Calculations on the reaction Mo((CH3)3CN)(N(CH3)2)* → Mo((CH3)3CN)* + N(CH3)2* on Si-terminated Mo3Si(110) with harmonic transition-state theory on RPBE//rev-vdW-DF2 yield a 200 °C forward rate constant, log10(k/s⁻¹) of 1.3, a 300 °C forward rate constant, log10(k/s⁻¹) of 3.3, a 400 °C forward rate constant, log10(k/s⁻¹) of 4.7 and a common logarithm of the rate constant of the back reaction in s⁻¹ per site, at 300 °C and unit coverages of 7.8.
Calculations on the bond scission of adsorbed CH3NH2 that gives CH3NH* and H* on molybdenum (321) with harmonic transition-state theory on r²SCAN+rVV10//rev-vdW-DF2 (remark: the same calculation in rev-vdW-DF2 missed its lab check on barriers) yield a 200 °C forward rate constant, log10(k/s⁻¹) of 7.5, a 300 °C forward rate constant, log10(k/s⁻¹) of 8.4, a 400 °C forward rate constant, log10(k/s⁻¹) of 9.1, a common logarithm of the rate constant of the back reaction in s⁻¹ per site, at 300 °C and unit coverages of -4.5 and a log₁₀ of the surface reaction probability per collision from the gas phase at 300 °C of 0.0.
Calculations on the reaction Al(Me-amd)Cl* → Al(Me-amd)* + Cl* on Al-terminated θ-CuAl2(001) (Me-amd: N,N'-dimethylacetamidinate) with harmonic transition-state theory on RPBE//rev-vdW-DF2 yield a 200 °C forward rate constant, log10(k/s⁻¹) of 3.8, a 300 °C forward rate constant, log10(k/s⁻¹) of 5.5, a 400 °C forward rate constant, log10(k/s⁻¹) of 6.6 and a common logarithm of the rate constant of the back reaction in s⁻¹ per site, at 300 °C and unit coverages of 9.1.
With harmonic transition-state theory on r²SCAN+rVV10//rev-vdW-DF2, we obtain for CH2CHCH(a) → C2H2(a) + CH2(a) at the Si-terminated CoSi2(111) surface (remark: the same calculation in rev-vdW-DF2 missed its lab check on barriers) a 200 °C forward rate constant, log10(k/s⁻¹) of 3.9, a 300 °C forward rate constant, log10(k/s⁻¹) of 5.5, a 400 °C forward rate constant, log10(k/s⁻¹) of 6.6 and a common logarithm of the rate constant of the back reaction in s⁻¹ per site, at 300 °C and unit coverages of 4.4.
Calculations on the reaction C2H2* → 2 CH* on Ru(0001) with harmonic transition-state theory on rev-vdW-DF2 (remark: this method missed its lab check on barriers) yield a 200 °C forward rate constant, log10(k/s⁻¹) of 4.7, a 300 °C forward rate constant, log10(k/s⁻¹) of 6.2, a 400 °C forward rate constant, log10(k/s⁻¹) of 7.2, a common logarithm of the rate constant of the back reaction in s⁻¹ per site, at 300 °C and unit coverages of 2.1 and a log₁₀ of the surface reaction probability per collision from the gas phase at 300 °C of 0.0.
With harmonic transition-state theory on RPBE//rev-vdW-DF2, we obtain for the step in which adsorbed TiI4 and adsorbed SiH3 react to give adsorbed TiI3 and adsorbed SiH3I on Si/Ti-terminated Ti5Si3(0001) (remark: its magnetic state may differ from rev-vdW-DF2's; the program warned about an electronic state) a log₁₀(k1/s⁻¹), forward step, per site with θ = 1 for each adsorbed reactant, T = 200 °C of 2.6, a log₁₀(k1/s⁻¹), forward step, per site with θ = 1 for each adsorbed reactant, T = 300 °C of 4.3 and a log₁₀(k1/s⁻¹), forward step, per site with θ = 1 for each adsorbed reactant, T = 400 °C of 5.5.
Calculations on the reaction Rh(acac)3* + H* → Rh(acac)2* + Hacac* on Al/Rh-terminated RhAl(110) (Hacac: acetylacetone (enol), acac: acetylacetonate) with harmonic transition-state theory on RPBE//rev-vdW-DF2 (remark: a lower path, on which other bonds change too, may exist; only an estimate, as no saddle converged) yield a log₁₀(k1/s⁻¹), forward step, per site with θ = 1 for each adsorbed reactant, T = 200 °C of 4.1, a log₁₀(k1/s⁻¹), forward step, per site with θ = 1 for each adsorbed reactant, T = 300 °C of 5.8, a log₁₀(k1/s⁻¹), forward step, per site with θ = 1 for each adsorbed reactant, T = 400 °C of 7.0 and a common logarithm of the rate constant of the back reaction in s⁻¹ per site, at 300 °C and unit coverages of 6.9.
Calculations on the reaction cyclo[CH(SiI3)CHCHCHCH]* → (Cp)* + SiI3* on Ni/Si-terminated NiSi(111) with harmonic transition-state theory on rev-vdW-DF2 (remark: this method missed its lab check on barriers) yield a 200 °C forward rate constant, log10(k/s⁻¹) of 7.1, a 300 °C forward rate constant, log10(k/s⁻¹) of 8.2, a 400 °C forward rate constant, log10(k/s⁻¹) of 8.9, a common logarithm of the rate constant of the back reaction in s⁻¹ per site, at 300 °C and unit coverages of -2.5 and a log₁₀ of the surface reaction probability per collision from the gas phase at 300 °C of 0.0.